rhombohedral NbTaC₂ (space group R3m, #160) by r2SCAN-L -> near-Fermi-level density of states (DOS, window half-width ≈ 0.4 eV) 0.132 states/eV per atom
tetragonal B₄P₂AsSb (space group P4̄m2, #115) by PBEsol+D3(BJ) -> theoretical width of the largest electronic gap close to E_F 0.594 eV, theoretical occupied-unoccupied gap 0.594 eV